Computed values

Compound; Space group; experiment; Functional; Bulk modulus [GPa]
Tm3S4; C2/m; -; r²SCAN+rVV10; 69
gallium titanium vanadium oxide (Ga11Ti2V11O48); P1; -; DFT (r2SCAN); 173
magnesium hafnium nitride (Mg4HfN4); I-4; -; DFT (r2SCAN); 87
AlMnAsO6; P312; -; r²SCAN+U; 227
Ag3Ge5P6; I-43m; -; r²SCAN+rVV10; 77
lithium thorium phosphide (Li2ThP2); P-3m1; -; r²SCAN+rVV10; 63
niobium vanadium nitride (Nb3VN4); P-6m2; -; DFT (r2SCAN); 329
ordered Ba0.5Sr0.5MgZnP2; P2_1/m; -; r²SCAN+rVV10; 62
bismuth manganese sulfide (Bi4MnS7); P-3m1; -; r²SCAN+rVV10; 38
cesium rubidium bismuth antimonide (CsRbBiSb); P2_12_12_1; -; r²SCAN+rVV10; 13
In3As2P; Cmc21; -; r²SCAN+rVV10; 63
Al2HgSiSb4; I-42m; -; DFT (r2SCAN); 54
MgPtBi intermetallic; F-43m; -; r²SCAN+rVV10; 96
c-zirconium(IV) nitride; I-43d; bulk modulus 224 GPa (cubic); DFT (r2SCAN); 194
ordered Ge0.5Si0.5C; Pmc2_1; -; DFT (r2SCAN); 209
bismuth tin sulfide (Bi2Sn2S5); P-3m1; -; r²SCAN+rVV10; 41
In3CdAsSe4; P1; -; r²SCAN+rVV10; 34
thallium manganese gold telluride (TlMn3AuTe4); Ima2; -; r²SCAN+rVV10; 24
IrAl4 intermetallic; C2/m; -; DFT (r2SCAN); 129
Tc8BC; P-6m2; -; DFT-PBEsol; 335
YTh2H6; P-3m1; -; DFT-PBEsol; 94
Sc4MgB4ON2; P3m1; -; DFT (r2SCAN); 187
copper gallium aluminum fluoride (CuGaAlF7); P-1; -; r²SCAN+D4; 33
barium lutetium titanium oxide (Ba6Lu2Ti4O17); P6_3/mmc; -; r²SCAN+U; 116
TiBeBO4; Pnma; -; DFT (r2SCAN); 218
LiDy2Rh intermetallic; Fm-3m; -; DFT-PBEsol; 78
lithium tin telluride (Li3SnTe); P4/nmm; -; DFT-PBEsol; 32
tin arsenide (Sn2As5); C2/m; -; DFT (r2SCAN); 16
Ga4K4Ge12Si7; P-43n; -; DFT (r2SCAN); 63
Al8Fe3Mg9Si12O48; C2; -; r²SCAN+U; 177
PrCuAl intermetallic; P-62m; -; DFT (r2SCAN); 72
tungsten aluminum silicide (W2AlSi3); P4mm; -; DFT (r2SCAN); 217